Computed values

1. low-cristobalite SiO2(101) (single-silanol coverage: 4.9 nm⁻²), band of the O-H stretch of OH bonded to Hf (the 3rd highest in wavenumber of 3 such; one mode per cell) at the reacting site before the step Hf-O-H* + SiCl4 → Hf-O-SiCl3* + HCl (earlier: HfCl4 binds at O-H and loses Cl as HCl, then H2O replaces the grafted group's Cl with OH, releasing HCl (three times)), supercell cross-section 1.6 nm²: rev-vdW-DF2 average length of the stretching bonds 0.973 Å